r²SCAN gives an O atom (bonded to 1 Ga and 3 Zn; to 1 Ga and 2 Zn without the defect; 2.46 Å from the defect) at interstitial H (charge -1; as H on metal; nearest metals Zn at 1.7 Å, Ga at 1.8 Å, Ga at 2.7 Å, Zn at 2.8 Å and Zn at 3.0 Å) in amorphous Ga-Zn oxide (Ga:Zn = 1:2) (remark: not checked against measurements; a learned potential made the glass; usually not the lowest form at this charge; includes a lasting rearrangement of the glass; without the cell's charged background, about 0.2 eV higher per unit of positive charge; with the core hole its sign may differ) an initial-state O 1s binding-energy shift (relative to its element's mean in the defect-free film) of -0.17 eV and an initial-state O 1s binding-energy shift (relative to the same atom without the defect) of 0.04 eV.